DFT results

| compound | space group | system | theory | density of states within about 0.4 eV of the Fermi level [states/eV per atom] |
|---|---|---|---|---|
| La1 Ni2 Pd2 Pt1 | #65 | - | AM05 | 1.012 |
| Ba7 Bi3 O2 | #139 | - | HSE06 | 0.408 |
| Ga3 Nb10 Sn3 | #1 | neutral Nb vacancy (site 5 of 6), calculated in a cell of 32 atoms | PBEsol | 0.650 |
| Ca1 Cu2 O3 | #59 | Mg replacing Ca, 1 out of 8 | HSE06 | 0.182 |